Relaxed structures from a DFT study of these cases:
- solid Gd(hmds)(C5Me5)2; molecular crystal, hypothetical packing copied from the La analogue
- gaseous Gd(hmds)(C5Me5)2; hypothetical packing copied from the La analogue

They can include metastable forms, forms that only their symmetry keeps from distorting, and reference structures, such as a clean host or a free molecule. Many lattices were held, and may come from another functional.

The crystal (GdSi2C26H48N), relaxed in rev-vdW-DF2 with the lattice free:
{"group": "P-3", "cell": {"a": 17.43, "c": 15.647}, "sites": [["C", "6g", 0.0089, 0.1669, 0.7189], ["C", "6g", 0.018, 0.4926, 0.1938], ["C", "6g", 0.027, 0.8846, 0.1225], ["C", "6g", 0.0294, 0.1774, 0.8078], ["C", "6g", 0.0561, 0.5198, 0.6197], ["C", "6g", 0.0599, 0.4971, 0.7837], ["C", "6g", 0.0604, 0.7022, 0.0879], ["C", "6g", 0.0644, 0.7031, 0.4474], ["C", "6g", 0.0761, 0.9044, 0.319], ["C", "6g", 0.0843, 0.7492, 0.711], ["C", "6g", 0.0863, 0.2297, 0.6736], ["C", "6g", 0.0917, 0.5001, 0.6991], ["C", "6g", 0.1015, 0.2338, 0.5789], ["C", "6g", 0.1024, 0.8305, 0.9003], ["C", "6g", 0.1199, 0.2463, 0.8174], ["C", "6g", 0.1216, 0.4939, 0.8418], ["C", "6g", 0.1219, 0.8446, 0.7344], ["C", "6g", 0.1241, 0.5041, 0.9373], ["C", "6g", 0.1257, 0.351, 0.1512], ["C", "6g", 0.1562, 0.4072, 0.3897], ["C", "6g", 0.1734, 0.4994, 0.7048], ["C", "6g", 0.192, 0.4963, 0.7931], ["C", "6g", 0.2001, 0.6525, 0.3793], ["C", "6g", 0.2278, 0.7033, 0.138], ["C", "6g", 0.2344, 0.5148, 0.6307], ["C", "6g", 0.2353, 0.7225, 0.8321], ["Gd", "6g", 0.0409, 0.3355, 0.7584], ["H", "6g", 0.0006, 0.4225, 0.1984], ["H", "6g", 0.0013, 0.6432, 0.4303], ["H", "6g", 0.0081, 0.7208, 0.0922], ["H", "6g", 0.0136, 0.7192, 0.6937], ["H", "6g", 0.0147, 0.1065, 0.9251], ["H", "6g", 0.0166, 0.5189, 0.3847], ["H", "6g", 0.029, 0.6296, 0.0847], ["H", "6g", 0.0295, 0.1216, 0.2952], ["H", "6g", 0.0411, 0.1872, 0.5441], ["H", "6g", 0.0414, 0.514, 0.128], ["H", "6g", 0.0458, 0.8313, 0.9313], ["H", "6g", 0.0496, 0.1227, 0.1495], ["H", "6g", 0.0514, 0.7585, 0.4527], ["H", "6g", 0.0633, 0.8473, 0.5643], ["H", "6g", 0.0638, 0.5017, 0.9623], ["H", "6g", 0.0677, 0.8632, 0.0869], ["H", "6g", 0.0721, 0.906, 0.3891], ["H", "6g", 0.0741, 0.5904, 0.6183], ["H", "6g", 0.0746, 0.5309, 0.2369], ["H", "6g", 0.0817, 0.6907, 0.5117], ["H", "6g", 0.0825, 0.7605, 0.8903], ["H", "6g", 0.0831, 0.5074, 0.561], ["H", "6g", 0.0886, 0.7099, 0.7637], ["H", "6g", 0.089, 0.2814, 0.1719], ["H", "6g", 0.0894, 0.7267, 0.0243], ["H", "6g", 0.1002, 0.3873, 0.1881], ["H", "6g", 0.1046, 0.2373, 0.3033], ["H", "6g", 0.106, 0.3367, 0.3976], ["H", "6g", 0.1097, 0.3538, 0.0834], ["H", "6g", 0.118, 0.7406, 0.6554], ["H", "6g", 0.125, 0.3002, 0.5512], ["H", "6g", 0.132, 0.4531, 0.9715], ["H", "6g", 0.1336, 0.4341, 0.3377], ["H", "6g", 0.1417, 0.2987, 0.9476], ["H", "6g", 0.1509, 0.5823, 0.3682], ["H", "6g", 0.1569, 0.4422, 0.4487], ["H", "6g", 0.1807, 0.5689, 0.9568], ["H", "6g", 0.1919, 0.6305, 0.1402], ["H", "6g", 0.1922, 0.6739, 0.7842], ["H", "6g", 0.1925, 0.7307, 0.879], ["H", "6g", 0.2091, 0.4587, 0.5855], ["H", "6g", 0.2272, 0.658, 0.4444], ["H", "6g", 0.2281, 0.7002, 0.6528], ["H", "6g", 0.2451, 0.573, 0.593], ["H", "6g", 0.2545, 0.7239, 0.0727], ["H", "6g", 0.2551, 0.6705, 0.3342], ["H", "6g", 0.2679, 0.6915, 0.8673], ["H", "6g", 0.2728, 0.5579, 0.1815], ["N", "6g", 0.1068, 0.7212, 0.2673], ["Si", "6g", 0.1542, 0.7297, 0.3656], ["Si", "6g", 0.1557, 0.751, 0.1691]]}

A free molecule (26 C, 1 Gd, 48 H, 1 N and 2 Si atoms), relaxed in rev-vdW-DF2:
78
pbc="F F F"
H 2.088 0.527 3.364
H 3.732 -0.109 3.209
H 3.372 1.542 2.678
H 3.927 2.45 0.78
H 3.483 2.466 -0.941
H 4.901 1.558 -0.402
H 2.863 -3.001 2.217
H 1.712 -1.957 3.069
H 1.141 -3.068 1.808
H 2.79 0.803 -2.818
H 4.26 -0.123 -2.481
H 2.802 -0.961 -3.035
H 1.849 -2.727 -2.119
H 1.065 -3.322 -0.643
H 2.813 -3.545 -0.877
H 1.918 3.105 2.386
H 1.097 4.615 1.976
H 2.327 3.96 0.882
H 0.431 4.549 -2.025
H 1.127 2.998 -2.516
H 1.924 3.972 -1.265
H -0.978 3.311 3.391
H -0.004 1.837 3.488
H -1.762 1.725 3.276
H -2.576 3.462 -2.05
H -2.662 1.698 -2.182
H -1.317 2.581 -2.931
H -3.225 1.149 1.745
H -3.816 2.442 0.686
H -3.429 0.843 0.012
H -0.266 -0.851 2.503
H -1.956 -0.491 2.93
H -1.189 -2.003 3.456
H -4.223 -1.108 1.124
H -4.257 -2.683 0.298
H -4.152 -2.616 2.069
H -0.397 -4.181 0.976
H -1.978 -4.512 0.248
H -1.816 -4.455 2.016
H -3.492 -0.988 -3.539
H -4.084 -1.801 -2.075
H -3.721 -0.068 -2.03
H -0.392 -3.651 -2.455
H -1.552 -3.236 -3.743
H -2.132 -3.928 -2.214
H 0.595 -0.887 -3.01
H -0.194 0.625 -2.454
H -0.753 -0.159 -3.897
N -1.261 -1.303 -0.293
C 2.975 0.518 2.706
C 3.866 1.833 -0.125
C 1.955 -2.383 2.085
C 3.159 -0.145 -2.39
C 1.975 -2.841 -1.032
C 1.5 3.679 1.546
C 0.944 3.649 -1.642
C -0.87 2.291 2.977
C -1.967 2.538 -2.044
C -3.107 1.596 0.747
C -1.276 -1.296 2.615
C -3.811 -2.128 1.14
C -1.475 -3.987 1.077
C -3.385 -1.031 -2.442
C -1.392 -3.237 -2.651
C 2.684 -0.003 1.327
C 3.048 0.594 0.085
C 2.196 -1.321 1.052
C 2.753 -0.339 -0.956
C 2.246 -1.532 -0.354
C 0.41 2.945 0.825
C 0.13 2.981 -0.571
C -0.707 2.342 1.484
C -1.183 2.441 -0.768
C -1.703 2.056 0.499
C -0.375 -0.384 -2.886
Si -1.923 -2.149 1.042
Si -1.619 -1.497 -1.952
Gd 0.321 0.328 0.02

A free molecule (26 C, 1 Gd, 48 H, 1 N and 2 Si atoms), relaxed in rev-vdW-DF2:
78
pbc="F F F"
H 3.838 -0.093 3.127
H 3.407 1.555 2.641
H 2.18 0.485 3.346
H 3.875 2.519 0.745
H 3.4 2.546 -0.968
H 4.844 1.659 -0.464
H 3.032 -2.988 2.09
H 1.875 -2.009 3.009
H 1.3 -3.111 1.742
H 2.635 0.931 -2.843
H 4.138 0.032 -2.59
H 2.676 -0.824 -3.106
H 1.821 -2.638 -2.202
H 1.104 -3.291 -0.718
H 2.848 -3.466 -1.017
H 1.908 3.109 2.382
H 1.038 4.607 2.03
H 2.251 4.008 0.887
H 0.306 4.509 -2.023
H 1.073 2.981 -2.48
H 1.821 4.016 -1.248
H -0.981 3.332 3.431
H -0.033 1.841 3.536
H -1.797 1.762 3.34
H -2.664 3.379 -1.993
H -2.706 1.613 -2.116
H -1.389 2.527 -2.88
H -3.25 1.116 1.821
H -3.86 2.388 0.748
H -3.455 0.786 0.091
H -0.051 -0.851 2.415
H -1.723 -0.406 2.856
H -0.992 -1.918 3.424
H -4.119 -1.151 1.279
H -4.178 -2.736 0.474
H -3.957 -2.647 2.234
H -1.904 -4.542 0.34
H -1.579 -4.431 2.083
H -0.267 -4.171 0.907
H -0.933 -0.133 -3.937
H -0.234 0.547 -2.49
H 0.459 -0.941 -3.193
H -4.127 -1.884 -1.946
H -3.629 -1.119 -3.47
H -3.785 -0.146 -1.986
H -2.137 -3.994 -2.157
H -0.418 -3.683 -2.488
H -1.648 -3.325 -3.727
N -1.243 -1.325 -0.331
C 3.045 0.518 2.66
C 3.808 1.912 -0.167
C 2.097 -2.402 2.006
C 3.042 -0.018 -2.455
C 1.989 -2.778 -1.124
C 1.45 3.691 1.568
C 0.858 3.641 -1.62
C -0.895 2.306 3.027
C -2.032 2.472 -1.988
C -3.14 1.551 0.817
C -1.08 -1.245 2.555
C -3.689 -2.163 1.279
C -1.334 -3.987 1.103
C -0.485 -0.422 -2.972
C -3.46 -1.12 -2.38
C 2.725 0.016 1.28
C 3.019 0.654 0.042
C 2.261 -1.308 0.991
C 2.7 -0.258 -1.012
C 2.254 -1.481 -0.421
C 0.36 2.946 0.859
C 0.07 2.962 -0.536
C -0.746 2.341 1.532
C -1.236 2.401 -0.718
C -1.743 2.026 0.557
C -1.435 -3.297 -2.644
Si -1.813 -2.158 1.049
Si -1.661 -1.544 -1.974
Gd 0.3 0.32 0.08

A free molecule (26 C, 1 Gd, 48 H, 1 N and 2 Si atoms), relaxed in rev-vdW-DF2:
78
pbc="F F F"
H -1.239 3.162 3.61
H 0.508 3.107 3.318
H -0.608 3.451 1.982
H 1.865 1.545 4.008
H 2.371 -0.122 3.657
H 1.249 0.201 4.984
H -3.695 1.382 2.632
H -2.876 2.467 1.496
H -3.561 0.932 0.924
H 1.369 -2.379 2.897
H 0.285 -2.309 4.294
H -0.255 -3.091 2.799
H -2.152 -2.725 1.741
H -3.094 -1.492 0.884
H -3.346 -1.756 2.623
H 2.224 3.174 1.997
H 3.837 3.177 1.274
H 3.43 1.971 2.506
H 4.828 -0.779 0.807
H 3.399 -1.598 1.451
H 3.995 -0.116 2.223
H 2.446 4.123 -0.933
H 0.9 3.886 -0.104
H 1.024 3.601 -1.853
H 4.007 -1.174 -2.248
H 2.339 -1.743 -2.427
H 3.284 -2.196 -0.994
H 0.921 1.907 -3.256
H 2.477 1.179 -3.693
H 1.065 0.145 -3.38
H -1.42 2.113 -0.282
H -0.949 2.582 -1.94
H -2.617 2.77 -1.368
H -1.035 0.759 -4.275
H -2.355 -0.426 -4.409
H -2.731 1.306 -4.299
H -4.277 -0.92 -2.289
H -4.64 0.805 -2.069
H -4.22 -0.21 -0.667
H 0.951 -3.876 -0.682
H 1.173 -2.277 -0.021
H -0.148 -3.311 0.59
H -0.937 -2.543 -4.127
H 0.138 -3.795 -3.47
H 0.714 -2.119 -3.646
H -3.102 -3.199 -2.306
H -2.884 -3.362 -0.548
H -2.111 -4.521 -1.658
N -1.074 -0.713 -1.321
C -0.467 2.837 2.89
C 1.517 0.505 3.956
C -3.021 1.407 1.755
C 0.315 -2.237 3.191
C -2.578 -1.714 1.829
C 3.031 2.515 1.641
C 3.833 -0.602 1.252
C 1.55 3.476 -0.896
C 3.071 -1.374 -1.694
C 1.586 1.056 -3.049
C -1.74 2.102 -1.346
C -2.051 0.519 -3.929
C -3.99 -0.017 -1.725
C 0.386 -3.001 -0.32
C -0.155 -2.736 -3.374
C -0.569 1.362 2.624
C 0.331 0.345 3.054
C -1.726 0.719 2.076
C -0.249 -0.922 2.734
C -1.533 -0.689 2.151
C 2.591 1.596 0.542
C 2.982 0.24 0.344
C 1.943 2.047 -0.649
C 2.61 -0.132 -0.989
C 1.977 0.983 -1.605
C -2.376 -3.459 -1.518
Si -2.168 0.381 -2.048
Si -0.834 -2.374 -1.646
Gd 0.26 0.173 0.32
